Simulation summary

LDA (VWN) gives CoSi2 (R-3m) (under -1% of biaxial strain in the (111) plane) a DOS near EF (about ±0.4 eV) of 0.364 states/eV per atom.